CdAl2Te4 (P-42m, No. 111) by r²SCAN (remark: doubtful) => hole mass (harmonic mean over directions) 0.636 m_e
Tl2GeI4 (I4/mmm, No. 139), on the lattice of Cs2GeI4 by GW (G0W0@HSE06) => calculated smallest direct gap 1.629 eV